DFT results

CH₃N(CH₃)CHCH₂ adsorbed on the (100) facet of NiAl with Al as the terminating layer; optB88-vdW//rev-vdW-DF2 (remark: the same calculation in rev-vdW-DF2 missed its lab check on binding energies); ΔG_ads (harmonic approximation, 200 °C, 10 Pa): -1.02 eV; ΔG_ads (harmonic approximation, 300 °C, 10 Pa): -0.72 eV; ΔG_ads (harmonic approximation, 400 °C, 10 Pa): -0.41 eV
Al(C2H5)2(hfac) adsorbed on Al/Cu-terminated θ-CuAl2(101), hfac: hexafluoroacetylacetonate; r2SCAN+rVV10//rev-vdW-DF2 (remark: the same calculation in rev-vdW-DF2 missed its lab check on binding energies); ΔG_ads (harmonic approximation, 200 °C, 10 Pa): -0.51 eV; ΔG_ads (harmonic approximation, 300 °C, 10 Pa): -0.18 eV; ΔG_ads (harmonic approximation, 400 °C, 10 Pa): 0.15 eV
tmeda adsorbed on Al-terminated Ni2Al3(10-11), tmeda: tetramethylethylenediamine; optB88-vdW//rev-vdW-DF2 (remark: the same calculation in rev-vdW-DF2 missed its lab check on binding energies); ΔG_ads (harmonic approximation, 200 °C, 10 Pa): -0.17 eV; ΔG_ads (harmonic approximation, 300 °C, 10 Pa): 0.13 eV; ΔG_ads (harmonic approximation, 400 °C, 10 Pa): 0.43 eV
cyclo-CH(CH₂CH₃)CH₂CH₂CH₂CH₂ adsorbed on Ir(100); optB88-vdW//rev-vdW-DF2 (remark: the same calculation in rev-vdW-DF2 missed its lab check on binding energies); ΔG_ads (harmonic approximation, 200 °C, 10 Pa): 0.16 eV; ΔG_ads (harmonic approximation, 300 °C, 10 Pa): 0.43 eV; ΔG_ads (harmonic approximation, 400 °C, 10 Pa): 0.69 eV
CH3CHCH2 adsorbed on Pt(111); r2SCAN+rVV10//rev-vdW-DF2 (remark: the same calculation in rev-vdW-DF2 missed its lab check on binding energies); ΔG_ads (harmonic approximation, 200 °C, 10 Pa): -0.46 eV; ΔG_ads (harmonic approximation, 300 °C, 10 Pa): -0.18 eV; ΔG_ads (harmonic approximation, 400 °C, 10 Pa): 0.08 eV
cod adsorbed on Rh(100), cod: 1,5-cyclooctadiene; rev-vdW-DF2 (remark: this method missed its lab check on binding energies); ΔG_ads (harmonic approximation, 200 °C, 10 Pa): -1.05 eV; ΔG_ads (harmonic approximation, 300 °C, 10 Pa): -0.76 eV; ΔG_ads (harmonic approximation, 400 °C, 10 Pa): -0.48 eV
CH₃F on the (001) face of Al/Cu-terminated η2-CuAl in the b < c < a setting; r2SCAN+rVV10//rev-vdW-DF2 (remark: the same calculation in rev-vdW-DF2 missed its lab check on binding energies); ΔG_ads (harmonic approximation, 200 °C, 10 Pa): 0.61 eV; ΔG_ads (harmonic approximation, 300 °C, 10 Pa): 0.81 eV; ΔG_ads (harmonic approximation, 400 °C, 10 Pa): 1.02 eV
atomic Cl adsorbed on Al-terminated D023-ZrAl3(110); optB88-vdW//rev-vdW-DF2 (remark: the same calculation in rev-vdW-DF2 missed its lab check on binding energies); ΔG_ads (harmonic approximation, 200 °C, 10 Pa): -3.10 eV; ΔG_ads (harmonic approximation, 300 °C, 10 Pa): -2.90 eV; ΔG_ads (harmonic approximation, 400 °C, 10 Pa): -2.69 eV
Al(CH₃CH(CH₂)CH₃)F₂* on Al/Ru-terminated RuAl(110); r2SCAN+rVV10//rev-vdW-DF2 (remark: the same calculation in rev-vdW-DF2 missed its lab check on binding energies; the slab's lower magnetic state isn't used); ΔG_ads (harmonic approximation, 200 °C, 10 Pa): -0.88 eV; ΔG_ads (harmonic approximation, 300 °C, 10 Pa): -0.61 eV; ΔG_ads (harmonic approximation, 400 °C, 10 Pa): -0.34 eV